First-principles data

Task: estimate the PBEsol result for the (100) surface of BaCdPF [P4/nmm] (8.6 Å film).
Answer: ionisation energy 3.71 eV

Q: What does PBEsol give for a neutral vanadium-site vacancy in rock-salt vanadium carbide [Fm3̄m, no. 225] (32-atom cell)?
A: The D(E) averaged from about 0.4 eV below to about 0.4 eV above E_F is 0.489 states/eV per atom.

Task: estimate the r2SCAN+rVV10+SOC result for a 2D sheet of NbW₂S₄Se₂ [Cm, no. 8] (1 layer) (remark: doubtful).
Answer: work function Φ 5.92 eV

Task: estimate the PBE result for Ti₄CN [Cmmm, no. 65].
Answer: D(E) averaged from about 0.4 eV below to about 0.4 eV above E_F 0.567 states/eV per atom

Task: estimate the PBEsol result for cesium rubidium tin bromide (CsRbSnBr₆) [F4̄3m, no. 216].
Answer: a-axis lattice constant 10.72 Å

Task: estimate the PBE result for a neutral zirconium-site vacancy in monoclinic zirconia (24-atom cell, Zr-rich) (remark: doubtful: it includes the strain energy of another functional's geometry).
Answer: formation energy 16.78 eV

Task: estimate the r2SCAN+rVV10 result for AlB2N3 [I-4m2] (remark: doubtful).
Answer: conduction-band effective mass 0.42 m_0

Q: What does PBEsol give for a (001) slab of MgCuAl₂ intermetallic [Cmcm, no. 63] (7.0 Å film)?
A: The average distance from each atom to its closest neighbor is 2.476 Å, the height difference between the highest and lowest nuclei in the film is 6.036 Å and the shortest interatomic distance is 2.409 Å.